Computed values

1. amorphous Si3N4 surface with 4.3 NH2 and 4.3 NH groups per nm², C atom (in a molecule with no bond to the surface; bonded to 3 H and Si; one of 3 alike) of intact adsorbed SiMe3(NMe2), θ = 0.86 nm⁻²: r2SCAN on r2SCAN+rVV10 geometries (remark: one small patch, and a learned potential made the glass; the surface is metastable, as it has a lower form) Bader effective charge of carbon in the ground state -0.74 e, Bader charge of C with the core hole (hole charge included) -1.39 e, number of electrons gained by the adsorbate on core-hole formation from Bader analysis, which overestimates the charge transfer 0.05
2. bare Ru(0001), ordered monolayer of the amine C18H39N (R-NH2 → RNH2*, R = octadecyl): optB88-vdW on rev-vdW-DF2 geometries (remark: not checked against measurements; a small difference, which magnifies errors) ΔE per added molecule (3.97 → 4.54 molecules/nm², ΔE < 0 favorable) -2.0 eV, ΔE per added molecule (4.54 → 5.29 molecules/nm², ΔE < 0 favorable) -2.4 eV
3. interstitial Ta in amorphous Si2N2O, q = 0, ensemble mean over amorphous models, lowest-energy site in each: HSE06 on r2SCAN geometries (remark: not checked against measurements; a learned potential made the glass; the guest binds to a flaw of the glass in some cells) solution energy relative to an isolated Ta atom -5.54 eV
4. gas-phase proton-transfer reaction Sn(CH3)2Cl2 + HCl → Sn(CH3)Cl3 + CH4: r2SCAN-D4//ωB97X-D3(BJ) ΔH_rxn at 298 K -96.1 kJ/mol
5. Ge-Si bond breaking by HF(aq) in SiGe modeled as a Ge(OH)F2-SiH3 cluster, 3 added explicit waters, c(etchant) = 1 mol/L, associative path instead of the lowest path located: ωB97M-V/SMD//B3LYP-D4 (remark: this method missed its lab check; ωB97M-V's barriers for Ge and SiGe are far above those from measured etch rates) maximum Gibbs energy rise from the reactants or any minimum to a later transition state at 25 °C 197.1 kJ/mol
6. individual Sb atom on the (110) surface of Ta: r2SCAN+rVV10 d(ad–Ta), shortest, most stable site 2.76 Å, height above the topmost atom of the clean surface at the most stable adsorption site 2.13 Å, atoms-in-molecules (AIM) charge at the lowest-energy site -0.71 e, adatom local spin magnetic moment, magnitude, by Hirshfeld analysis at the energetically most favourable site 0.00 Bohr magnetons
7. Si0.5Ge0.5(100)-(2×1), with one H on each dimer atom, then modified (H replaced by Cl: 4.9 per nm²), recoil ejection of SiCl from the surface, kick along the outward normal to the group SiCl as a whole, which has 3 Si-Ge bonds to the surface and whose Si lies 2.03 Å below the highest atom, 1.22 nm² cell at 0 K: RPBE on r2SCAN geometries (remark: not checked against measurements) energy to remove a neutral SiCl fragment to infinity without any relaxation 4.83 eV
8. gas-phase proton-transfer reaction Ta(CH3)3Cl2 + HCl → Ta(CH3)2Cl3 + CH4: transition-state theory with Eckart tunneling on PBE0-D3(BJ)//ωB97X-D3(BJ) (remark: the same calculation in ωB97M-V missed its lab check on rates) base-10 logarithm of the limiting high-pressure rate constant k∞ in cm³ molecule⁻¹ s⁻¹ at 100 °C -16.9, base-10 logarithm of the limiting high-pressure rate constant k∞ in cm³ molecule⁻¹ s⁻¹ at 200 °C -16.1, base-10 logarithm of the limiting high-pressure rate constant k∞ in cm³ molecule⁻¹ s⁻¹ at 300 °C -15.6, base-10 logarithm of the limiting high-pressure rate constant k∞ in cm³ molecule⁻¹ s⁻¹ at 400 °C -15.1